Calculated properties

With G0W0@ωB97X-D3(BJ)//ωB97X-D3(BJ), we obtain for gaseous In(AsH3) (name: (arsine)indium) (remark: not checked against measurements) a binding energy of occupied level 1 (counted from the highest, with levels of like energy grouped) of 5.2 eV, a binding energy of occupied level 2 (counted from the highest, with levels of like energy grouped) of 9.0 eV, a binding energy of occupied level 3 (counted from the highest, with levels of like energy grouped) of 9.4 eV, a binding energy of occupied level 4 (counted from the highest, with levels of like energy grouped) of 11.9 eV, a binding energy of occupied level 5 (counted from the highest, with levels of like energy grouped) of 12.3 eV and a binding energy of occupied level 6 (counted from the highest, with levels of like energy grouped) of 13.5 eV.
Calculations on a vacuum-separated Hf0.5Zr0.5O2 (011) slab containing 8 cation planes and constructed from the non-centrosymmetric orthorhombic structure (space group Pca2_1) (polar c axis, layer-by-layer Hf/Zr ordering, 3 adsorbed HCl per face per 37 Å² surface unit cell) with LDA on r2SCAN+rVV10 geometries (remark: not checked against measurements; it may have no barrier to the lower form; some molecules are loosely bound and turn easily; sensitive to the arrangement of H; only metastable) yield a vacuum level at the polarization's positive face minus that at its negative face of -0.53 eV.
With binary-encounter-Bethe (BEB) theory on G0W0 levels//ωB97X-D3(BJ), we obtain for gaseous Co(vtms)(CO)2(NO) (name: dicarbonyl(nitrosyl)(vinyltrimethylsilane)cobalt) (remark: not checked against measurements; spin-contaminated) a total electron-impact ionization cross section at 8 eV of 0.0142 Å², a total electron-impact ionization cross section at 10 eV of 0.492 Å², a total electron-impact ionization cross section at 12 eV of 1.49 Å², a total electron-impact ionization cross section at 15 eV of 3.81 Å², a total electron-impact ionization cross section at 20 eV of 9.99 Å² and a total electron-impact ionization cross section at 30 eV of 19.7 Å².
Calculations on the (001) surface of NiSi in Pnma (MnP-type structure, axes b < a < c, 16.7 Å slab, cut between atomic planes 0.93 Å apart, with Si outermost on both sides, reconstructed in a cell of 5.11 × 6.69 Å, for the Ni atom 0.65 Å below the outermost atom) with DFT-r2SCAN yield a Bader charge of -0.62 e and a shortest Ni-Si distance of 2.212 Å.
Calculations on the defect pair of manganese and off-center fluorine, each replacing one cobalt atom, in Co in Fm-3m (separated by 2.05 Å, their lattice sites by 2.48 Å, 2 host atoms adjacent to both, 2 Co around F, 108-site supercell) with RPBE on rescaled r2SCAN geometries (remark: the same calculation in r2SCAN missed its lab check on indium's pairs in Cu and Ag; may include binding to the vacancy beside F) yield a binding energy (positive if they attract) of 0.276 eV.
With rev-vdW-DF2, we obtain for AlH(CH3)2(a) → Al(CH3)2(a) + H(a) on the Al-terminated (100) face of NiAl (remark: this method missed its lab check) an activation barrier from the adsorbed reactant of 0.43 eV and an energy of the transition state relative to the gas-phase reactant of -1.75 eV.
With r2SCAN on HSE06 geometries, we obtain for In on Hf's site next to Y on Hf's site in monoclinic HfO2 in P21/c (charge -1, spin 1/2, about C1 symmetry, nucleus: Hf with 7 O at 2.03 to 2.24 Å, 2.13 Å from the atom with the most spin) (remark: this charge is never the stable one; the isotropic part lacks core polarization) an isotropic ¹⁷⁷Hf hyperfine coupling a of -17.1 MHz and an axial ¹⁷⁷Hf hyperfine coupling b (A∥ = a + 2b) of 0.24 MHz.
With HISS, we obtain for substitutional S in diamond (C) (total magnetic moment 0 μB for q = +2 and 1 μB for q = +1) (remark: such values missed their lab check) an emission width at 0 K (electron capture at charge +2) of 0.37 eV and an emission width at 0 K (hole capture at charge +1) of 0.49 eV.
Calculations on a C atom (in C4F3; bonded to 2 C, and to N of the surface) of reacted hexafluorobutadiene (split into 3 × F (on Al) and C4F3 (on Al and N)) on bare AlN(10-10) (coverage 1.08 per nm²) with HSE06 ΔSCF on r2SCAN+rVV10 geometries (remark: its lab check passed, but had no case like this; other products may be lower; less sure, as electrons probably drifted into a level that the hole pulls down) yield a core-level C 1s binding energy (from the vacuum level of the adsorbate-free surface, calibrated to one measured line) of 291.63 eV.
Calculations on the N-Li pair (N_O–Li_i) in β-Ga2O3 in C2/m (net charge +1, electron spin 1/2, host O site with 3 bonds to Ga averaging 1.87 Å, symmetry close to C1) with PBEsol on HSE06 geometries yield a net spin on all the Ga atoms of -0.01 electrons, a net spin on all the Li atoms of 0.00 electrons, a net spin on all the N atoms of 0.80 electrons and a net spin on all the O atoms of 0.20 electrons.
With HSE06-D3(BJ)//r2SCAN+rVV10, we obtain for the reaction N-H* + N-InMe2* → (N)2InMe* + CH4 (later ligand exchange; following N-H* + InMe3 → N-InMe2* + CH4; the grafted In is bonded to one N and two NH2 of the surface) on β-Si3N4(0001) with 6.0 NH2 and 6.0 NH per nm² (1.50 nm² cell) (remark: r2SCAN+rVV10 missed its lab check on barriers) an activation barrier of 1.35 eV and a reverse barrier (from the adsorbed products) of 1.70 eV.
Calculations on a vacancy of C next to interstitial H in 3C-SiC in F-43m (3C polytype, charge +1, Cs but nearly C2v symmetry, local vibrational mode: the highest of 2, mainly a stretch of Si-H) with HSE06 at r2SCAN's lattice (remark: rough, as the stretch pulls hard on its neighbours) yield a harmonic wavenumber (90-site cell, one k-point) of 1481 cm-1.
With TASK on r2SCAN geometries, we obtain for α-Ga2O3:In (R-3c) with In_Ga on 3.12% of Ga sites, 1.3×10²¹ cm⁻³ (neutral dopants in a periodic supercell, undoped r2SCAN lattice parameters, without SOC) (remark: not checked against measurements) a shift on doping of the lowest level into which the valence band edge splits of -0.060 eV, a spectral weight of the lowest level into which the valence band edge splits of 20 %, a shift on doping of the second-lowest level into which the valence band edge splits of 0.028 eV and a spectral weight of the second-lowest level into which the valence band edge splits of 72 %.
With TASK on r2SCAN geometries, we obtain for bulk InP (F-43m) in which N substitutes for 6.25% of the P (N_N = 1.2×10²¹ cm⁻³) (non-SOC calculation, ordered array of charge-neutral dopants, undoped r2SCAN+rVV10 cell parameters) (remark: not checked against measurements) a dopant scattering potential for electrons (rms matrix element times cell volume, between states 1.07 Å⁻¹ apart and 0.81 eV from the band edge) of 140 eV Å³.
With DFT-r2SCAN, we obtain for the In-F pair (In_Ga–F_i) in wurtzite GaN (charge -1, Cs symmetry, local vibrational mode: the 3rd highest of 7 found about its light atoms, mostly of atoms other than the defect's F) (remark: further local modes may be missing) an isotope shift of the harmonic wavenumber (¹⁵N in place of ¹⁴N at an N 2.32 Å from the defect's F) of -20.3 cm-1.
Calculations on a near-interface Ga vacancy, SiO2 on the polar faces of GaN (interface 1: Ga-polar GaN(0001) against SiO2, site 3.3 Å into GaN with 4 N neighbours) with TASK (remark: one site in one model; not converged with the cell's size; the same calculation in HSE06 missed its lab check) yield a transition level above valence band of GaN (-1/-2) of 1.09 eV and a transition level above valence band of GaN (-2/-3) of 1.65 eV.
Calculations on a hydroxyl's O at an O vacancy holding two H (charge +2) in amorphous In-Zn oxide (In:Zn = 1:3) with LAK ΔSCF on r2SCAN geometries (remark: a learned potential made the glass; without the cell's charged background, about 0.2 eV higher per unit of positive charge) yield a core-level O 1s binding-energy shift (relative to its element's mean in the defect-free film, mean over 7 sites) of 1.87 eV, a core-level O 1s binding-energy shift (relative to its element's mean in the defect-free film, lowest of 7 sites) of 1.45 eV and a core-level O 1s binding-energy shift (relative to its element's mean in the defect-free film, highest of 7 sites) of 2.25 eV.
Calculations on the band of the bend of OH bonded to Hf and Si (one mode per cell) at the reacting site before the step O-HfCl3* + glycol → O-HfCl2(OCH2CH2OH)* + HCl (earlier: HfCl4 binds at O-H and loses Cl as HCl) on alpha-cristobalite SiO2 (101) surface carrying 4.9 × 10¹⁴ single silanols/cm² (cell area 1.6 nm²) with rev-vdW-DF2 (remark: not checked against measurements) yield an infrared intensity (per cell, field normal to the surface) of 110 km/mol.
Calculations on a Si atom (in C6H16NSi; bonded to 2 H and N, and to Cl of the surface) of reacted SiH3(NiPr2) (split into C6H16ClNSi (with Cl from the slab, with no bond to the surface) and H (on Ge)) on (2×1)-reconstructed Si0.5Ge0.5(100) with each dimer atom capped by a single Cl (at a coverage of 0.82/nm²) with r2SCAN ΔSCF on r2SCAN+rVV10 geometries (remark: not checked against measurements; one random arrangement of the alloy; other products may be lower) yield a core-level Si 2p3/2 binding-energy shift (relative to Si bonded to 3 H and N in gaseous SiH3(NiPr2)) of -0.03 eV, an initial-state part of the Si 2p3/2 shift (relative to Si bonded to 3 H and N in gaseous SiH3(NiPr2)) of 1.38 eV and a final-state (screening) part of the Si 2p3/2 shift (relative to Si bonded to 3 H and N in gaseous SiH3(NiPr2)) of -1.41 eV.
With transition-state theory with Eckart tunneling on r2SCAN-D4//ωB97X-D3(BJ), we obtain for the gas-phase protolysis GaH(CH3)2 + H2 → GaH2(CH3) + CH4 (remark: the same calculation in ωB97M-V missed its lab check on rates) a log10 of the rate constant in cm³ molecule⁻¹ s⁻¹ (100 °C, high-pressure limit) of -27.3, a log10 of the rate constant in cm³ molecule⁻¹ s⁻¹ (200 °C, high-pressure limit) of -24.2, a log10 of the rate constant in cm³ molecule⁻¹ s⁻¹ (300 °C, high-pressure limit) of -22.1 and a log10 of the rate constant in cm³ molecule⁻¹ s⁻¹ (400 °C, high-pressure limit) of -20.6.
With harmonic transition-state theory on optB88-vdW//rev-vdW-DF2, we obtain for AlH3(N(CH3)3)* → AlH3* + N(CH3)3* on Rh(111) precovered with 11.9 Al per nm² (surface cell area 1.01 nm²) (remark: the same calculation in rev-vdW-DF2 missed its lab check on clean surfaces' barriers; the barrier may be too high, as the path starts above the reactants' lowest state; the saddle has no imaginary mode on a rigid slab; the surface itself rearranges; the layer rearranges into a higher form than its reference, and a lower one may exist; the search may have missed a lower arrangement of the layer; the saddle is mainly another motion than the bond's breaking; may be too fast, as any rise to the separated fragments isn't counted; further bonds break past the saddle) a log10 of the forward rate constant in s⁻¹ (200 °C) of 6.3, a log10 of the forward rate constant in s⁻¹ (300 °C) of 7.3, a log10 of the forward rate constant in s⁻¹ (400 °C) of 8.0 and a log10 of the reaction probability per collision from the gas (300 °C) of 0.0.
With DFT-r2SCAN, we obtain for an O atom (bonded to 2 Ga and 1 Zn; 2.85 Å from the defect) at interstitial H (charge +1; as a hydroxyl; nearest metals Ga at 2.5 Å, In at 2.6 Å, In at 2.7 Å, Ga at 2.9 Å and Zn at 3.0 Å) in amorphous In-Ga-Zn oxide (In:Ga:Zn = 1:1:2) (remark: such values missed their lab check; a learned potential made the glass) a quadrupole coupling C_Q of ¹⁷O of 3.98 MHz and a field-gradient asymmetry η of 0.38.
Calculations on gaseous V(NMe2)2 (name: bis(dimethylamido)vanadium) with binary-encounter-Bethe (BEB) theory on Hartree-Fock orbitals with an ωB97M-V threshold (remark: not checked against measurements) yield an electron-impact ionization rate coefficient (Maxwellian electrons, kT = 2 eV) of 9.5e-16 m³/s.
Calculations on the reaction I* + H* → HI(g) (recombinative desorption) at the two atoms of one dimer (Ge-I and Sn-H) on otherwise Cl-covered Ge(001)-2×1 (2.56 nm² cell) with transition-state theory on HSE06-D3(BJ)//r2SCAN+rVV10 (remark: r2SCAN+rVV10 missed its lab check on barriers; the products lie above the transition state) yield a log10 of the rate constant of crossing the barrier in s⁻¹ (300 °C) of 2.6, a log10 of the rate constant of crossing the barrier in s⁻¹ (400 °C) of 4.1 and a log10 of the rate constant of crossing the barrier in s⁻¹ (500 °C) of 5.3.
Calculations on an O atom (bonded to 4 In; 3.11 Å from the defect) at interstitial H (charge +1; as a hydroxyl; nearest metals In at 2.6 Å, In at 2.7 Å, In at 2.7 Å, Ga at 2.8 Å and In at 3.0 Å) in amorphous In-Ga-Zn-O (In:Ga:Zn = 3:2:1) with DFT-r2SCAN (remark: not checked against measurements; a learned potential made the glass; without the cell's charged background, about 0.2 eV higher per unit of positive charge; with the core hole its sign may differ) yield an initial-state O 1s binding-energy shift (relative to its element's mean in the defect-free film) of -0.10 eV and an initial-state O 1s binding-energy shift (relative to the same atom without the defect) of 0.24 eV.
With LAK with a full core hole on r2SCAN geometries, we obtain for an O atom (neighbours Ga at 1.87 Å (which has 4 O), Ga at 1.90 Å (4 O), Ga at 1.91 Å (4 O); 2.51 Å from the defect) at an O vacancy (charge 0; the missing O was bonded to 2 Ga and 1 Zn; nearest metals Ga at 1.6 Å, Zn at 1.8 Å, Ga at 2.3 Å, Ga at 2.5 Å and Zn at 3.4 Å) in Ga-Zn-O in the amorphous phase (Ga:Zn at. ratio 2:1) (1 eV line broadening, absolute energy scale set by the measured peak of ZnO) (remark: such values missed their lab check; a learned potential made the glass) an onset of the O K-edge absorption (where the cross-section reaches 0.25 Mb) of 533.14 eV, a centroid of the O K-edge absorption (over 528 to 548 eV) of 538.57 eV, a peak energy of the O K-edge absorption (1st of 2 peaks) of 534.7 eV and a peak energy of the O K-edge absorption (2nd of 2 peaks) of 536.6 eV.
Calculations on an O atom (bonded to 1 In, 1 Ga and 2 Zn at 1.91 to 2.19 Å) in amorphous In-Ga-Zn oxide (In:Ga:Zn = 2:3:1) (defect-free, quenched sample 6) with HSE06 on r2SCAN geometries (remark: such values missed their lab check; a learned potential made the glass) yield a quadrupole coupling C_Q of ¹⁷O of 2.40 MHz.
Calculations on initially bare monoclinic WO3(001), after replacing 0.9 O per nm² by 2 Br each (1.08 nm² cell) with r2SCAN+rVV10 (remark: from a provisional projection) yield a mean ICOHP of the intact back bonds to O before the modification (surface W bonded to 1 Br of the added atoms) of -6.62 eV and a mean ICOHP of the intact back bonds to O after the modification (surface W bonded to 1 Br of the added atoms) of -6.85 eV.
With PBEsol ΔSCF on r2SCAN geometries, we obtain for the Al-Si pair (Al_Ge–Si_Ge) in α-quartz GeO2 (charge -1, atom: O with 1 Si at 1.59 Å and 1 Al at 1.74 Å, 1.6 Å from the defect) (remark: such values missed their lab check) a core-level O 1s binding-energy shift (relative to the perfect crystal) of -1.59 eV.
Calculations on the reaction Mo(CH2CHCH2)Cp(CO)2* → Mo(cyclo[CCHCHCHCH])(CH2CHCH2)(CO)2* + H* on Mo(110) precovered with 11.4 O per nm² (surface cell area 1.75 nm²) with harmonic transition-state theory on RPBE//rev-vdW-DF2 (remark: the layer rearranges into a higher form than its reference, and a lower one may exist; the layer has a lower arrangement that the search missed; may be too fast, as any rise to the separated fragments isn't counted; the reactant is unbound in this method, so this means little) yield a log10 of the forward rate constant in s⁻¹ (200 °C) of -5.6, a log10 of the forward rate constant in s⁻¹ (300 °C) of -2.4 and a log10 of the forward rate constant in s⁻¹ (400 °C) of -0.1.
With HSE06 ΔSCF on r2SCAN geometries, we obtain for a sulfur–zinc divacancy (V_S–V_Zn) in sphalerite (ZnS) (charge -2, atom: Zn with 3 S at 2.44 to 2.47 Å and 2 Zn at 2.82 Å, 1.8 Å from the defect) (remark: such values missed their lab check, which had only other elements) a core-level Zn 2p binding-energy shift (relative to the perfect crystal) of -0.61 eV.
With PBEsol on r2SCAN+rVV10 geometries, we obtain for perovskite-type SrTiO3 in which neodymium replaces 3 of the strontium atoms and aluminum replaces 3 of the titanium atoms in 8 formula units (space group P1, single quasi-random configuration, relaxed stress-free cell, referred to pseudocubic axes a ≤ b ≤ c) (remark: not checked against measurements) a mean Born effective charge of Sr along a of 2.57 e, a mean Born effective charge of Sr along b of 2.54 e, a mean Born effective charge of Sr along c of 2.77 e, a mean Born effective charge of Nd along a of 4.06 e, a mean Born effective charge of Nd along b of 4.23 e and a mean Born effective charge of Nd along c of 4.04 e.